First-principles data

the (307)[010] symmetric tilt grain boundary in C11b MoSi2 by PBEsol (remark: not checked against measurements) -> grain boundary energy 1.695 J/m2
Σ5 (210)[001] symmetric tilt grain boundary in rutile TiO2 by HSE06 (remark: not checked against measurements; may depend on the cell's size; a lower structure may exist) -> grain boundary energy 0.798 J/m2
(012) twin in C54-type TiSi2, a < b < c setting by r²SCAN (remark: not checked against measurements) -> grain boundary energy 1.389 J/m2, area-normalized excess volume 0.17 Å
(212) twin boundary in rutile SnO2 by r²SCAN (remark: not checked against measurements) -> grain boundary energy 1.411 J/m2, BFV (boundary free volume per unit area) 0.02 Å
asymmetric 50.1° grain boundary (2 -3 0)/(-2 8 -7) (Σ39) in CsCl-type IrAl by r²SCAN (remark: not checked against measurements) -> grain boundary energy 1.63 J/m2
Σ65 (970)[001] symmetric tilt grain boundary in bcc Ta by PBEsol (remark: the same calculation in r2SCAN missed its lab check; may depend on the cell's size) -> grain boundary energy 0.951 J/m2
asymmetric 52.2° grain boundary (3 -4 0)/(2 -11 10) (Σ75) in fcc Al by RPBE (remark: not checked against measurements) -> grain boundary energy 0.48 J/m2
the asymmetric 43.2° grain boundary (5 -8 4)/(-10 -2 1) (Σ35) in fluorite PtAl2 by r²SCAN (remark: not checked against measurements; may depend on the cell's size) -> grain boundary energy 0.89 J/m2
Σ75 (7-51)[11-2] symmetric tilt grain boundary in fluorite CoSi2 by r²SCAN (remark: not checked against measurements; a lower structure may exist) -> grain boundary energy 1.218 J/m2, area-normalized excess volume 0.13 Å
the Σ15 (5-12)[11-2] symmetric tilt grain boundary in fcc Ir by r²SCAN (remark: this method missed its lab check) -> grain boundary energy 1.858 J/m2, area-normalized excess volume 0.40 Å
Σ11 (113)[1-10] symmetric tilt grain boundary in diamond-cubic Si by RPA (remark: not checked against measurements; a coarse k-mesh) -> grain boundary energy 0.533 J/m2
(-2 -8 10 5)/(-11 5 6 3) asymmetric grain boundary (24°) in hcp Ru by r²SCAN (remark: not checked against measurements) -> grain boundary energy 2.03 J/m2